DFT results

PW6B95-D3(BJ)//ωB97X-D3(BJ) gives the gas-phase protolysis RuCp2 + CH3SH → Ru(CH3S)Cp + CpH (remark: the same calculation in ωB97M-V missed its lab check on activation energies; the saddle lies below the separated products; part of the path wasn't followed, so the barrier may be higher) an enthalpy of activation at 298 K (singlet pathway, from separated reactants) of 169.0 kJ mol⁻¹.